DFT results

| compound | symmetry | system | theory | result |
|---|---|---|---|---|
| cubic PdV | No. 221 | - | PBEsol+DMFT | largest lasting moment of a d shell in the paramagnet 2.410 μB; largest instantaneous moment of a d shell 2.879 μB |
| monoclinic Pd4Au | No. 12 | - | PBEsol+DMFT | largest lasting moment of a d shell in the paramagnet 0.149 μB; largest instantaneous moment of a d shell 0.734 μB; mass enhancement of the quasiparticles 1.263 |
| trigonal SrRu2O6 | No. 162 | - | PBEsol+DMFT | largest lasting moment of a d shell in the paramagnet 0.784 μB; largest instantaneous moment of a d shell 1.857 μB; mass enhancement of the quasiparticles 1.921 |
| rhombohedral LaNi2Sn | No. 166 | - | PBEsol+DMFT | largest lasting moment of a d shell in the paramagnet 0.088 μB; largest instantaneous moment of a d shell 0.972 μB; mass enhancement of the quasiparticles 1.282 |
| cubic Mn3Pt | No. 221 | - | PBEsol+DMFT | largest lasting moment of a d shell in the paramagnet 1.409 μB; largest instantaneous moment of a d shell 2.467 μB; mass enhancement of the quasiparticles 3.068 |
| Cu3Au-type Pt3Ni | - | - | PBEsol+DMFT | largest lasting moment of a d shell in the paramagnet 0.484 μB; largest instantaneous moment of a d shell 1.075 μB; mass enhancement of the quasiparticles 1.742 |
| VPt | P4/mmm | -1% uniaxial strain along [001] | PBEsol+DMFT | largest lasting moment of a d shell in the paramagnet 0.347 μB; largest instantaneous moment of a d shell 1.942 μB; mass enhancement of the quasiparticles 1.397 |
| cubic Fe3Ge | No. 221 | (001) in-plane biaxial strain of +1.6%, no out-of-plane cell relaxation | PBEsol+DMFT | largest lasting moment of a d shell in the paramagnet 1.942 μB; largest instantaneous moment of a d shell 2.407 μB |
| trigonal Cr2MoVN4 | No. 156 | - | PBEsol+DMFT | largest lasting moment of a d shell in the paramagnet 0.624 μB; largest instantaneous moment of a d shell 1.994 μB; mass enhancement of the quasiparticles 1.465 |
| CrMn2Ga | Fm-3m | - | PBEsol+DMFT | largest lasting moment of a d shell in the paramagnet 4.110 μB; largest instantaneous moment of a d shell 4.244 μB |
| tetragonal Rh2NiIn4 | No. 139 | - | PBEsol+DMFT | largest lasting moment of a d shell in the paramagnet 0.057 μB; largest instantaneous moment of a d shell 1.124 μB; mass enhancement of the quasiparticles 1.139 |
| monoclinic NbO2F | No. 9 | - | PBEsol+DMFT | largest lasting moment of a d shell in the paramagnet 0.061 μB; largest instantaneous moment of a d shell 1.334 μB |
| cubic CrRh3 | No. 221 | - | PBEsol+DMFT | largest lasting moment of a d shell in the paramagnet 1.955 μB; largest instantaneous moment of a d shell 2.815 μB; mass enhancement of the quasiparticles 2.852 |
| cubic Ti3AuN | No. 221 | (001) plane strained biaxially by +2% | PBEsol+DMFT | largest lasting moment of a d shell in the paramagnet 0.310 μB; largest instantaneous moment of a d shell 1.605 μB; mass enhancement of the quasiparticles 1.380 |
| tetragonal BaLaTi2O6 | No. 123 | - | PBEsol+DMFT | largest lasting moment of a d shell in the paramagnet 0.189 μB; largest instantaneous moment of a d shell 1.258 μB; mass enhancement of the quasiparticles 1.379 |
| monoclinic MoAlOCl4 | No. 5 | at the lattice parameters of MoTlOCl4 | PBEsol+DMFT | largest lasting moment of a d shell in the paramagnet 2.827 μB; largest instantaneous moment of a d shell 3.058 μB |